{"formula": "Mg3N2", "sg": "P-3m1", "xc": "r²SCAN", "enthalpy of formation [eV atom⁻¹]": -0.77, "experiment": "Mg3N2 (Ia-3): formation enthalpy -463.2 kJ/mol (298 K)"}
{"formula": "full-Heusler SnVCo₂", "xc": "r²SCAN", "enthalpy of formation [eV atom⁻¹]": -0.08}